Computed values

ZrTiSi2 (P2_1/m), (010) surface, thickness t = 3.7 Å by DFT (LDA) -> average DOS within approximately ±0.2 eV of the Fermi level 0.748 states/eV per atom
GaInS3 (R-3) by PET-MAD-S 1.6 (machine-learned potential) -> mean atomic volume 20 Å³/atom
ScCl3, sheet by hybrid DFT (HSE06) -> electron affinity χ 3.7 eV
Ta2NbN3 (P-62c) by DFT-PBE -> lattice parameter a 5.229 angstrom, cell length c 5.845 angstrom, volumetric mass density 11.92 g/cm^3, avg. NN distance r_NN 2.088 angstrom, min. internuclear distance 2.043 angstrom
In3GaAl2N6 (P3m1), neutral antisite Al on the In sublattice (site 2 of 3), simulation box of 36 atoms by DFT-PBEsol -> avg. 1NN radial relaxation around the defect (+ outward, − inward) -0.209 angstrom, greatest distance moved by any host atom 0.228 angstrom
AlBN2, 2D form by hybrid DFT (HSE06) -> VBM depth below vacuum 6.2 eV
MgCdZn2S4 (R3m), Al substitutional on Zn (site 2 of 2), 1 out of 8 by SevenNet-0 (machine-learned potential) -> substitutional energy -0.7 eV
wurtzite CdTe (P63mc), (11-20) surface, 11.7 Å film by DFT-PBEsol (remark: doubtful: it includes the strain energy of another functional's geometry) -> surface energy σ 0.2 J/m2
TiAlAs (Fdd2), (010) surface, thickness t = 8.9 Å by DFT-PBE -> surface energy σ 1.5 J/m2
YLuB4C4 (P4/m), neutral antisite Y on the Lu sublattice, simulation box of 40 atoms by r²SCAN+rVV10 -> average DOS within approximately ±0.4 eV of the Fermi level 0.160 states/eV per atom
WMoSSe3 (Pmn2_1), 2D form, 1-layer by DFT (LDA) (remark: doubtful: it includes the strain energy of another functional's geometry) -> ΔH_f -0.7 eV/atom
NaCl-type hafnium carbide by PET-MAD-S 1.6 (machine-learned potential) -> ΔH_f -1.1 eV/atom; vs experiment: formation enthalpy -219 kJ/mol, or -1.13 eV/atom (NaCl type)